{"formula": "Nb4Mo", "sg": "I4/m", "xc": "HSE06", "lowest ω_opt(Γ) (< 0 if imaginary) [cm⁻¹]": 161.7}